[SevenNet-0 (machine-learned potential)] CrB-type ZrNi(001), 8.0 Å thick film: surface energy γ = 1.7 J/m²
[GGA-PBE] Zr3CN2(001) [No. 139], 20.8 Å thick film: calculated band gap = 0.0 eV